DFT results

formula  symmetry  theory  cell volume per atom [Å3/atom]
AlIn3P2Sb2  Cm, monoclinic  PBE  29.5
Al2NbRu4Ti  P4/mmm, tetragonal  PBE  14.4